* V3CrN4 (R-3m): PBEsol+SOC maximum absolute site-resolved orbital moment m_orb 0.023 μB